Computed values

Within HSE06 on r²SCAN+rVV10 geometries, polar orthorhombic ZrO2 (space group 29) with cation-site La at 6.25% and compensating O vacancies on 1.56% of the O sublattice (clamped to the polar phase's (111) plane at 0% biaxial strain, in its own lowest orientation, one quasi-random Zr30La2O63 cell) (remark: not checked against measurements) is found to have an energy relative to the polar orthorhombic Pca2_1 film of 0.0 meV per formula unit.